Simulation summary

hexagonal Na2PtGe in P6_3/mmc, No. 194
functional: r2SCAN+rVV10
V/N: 19.9 Å3/atom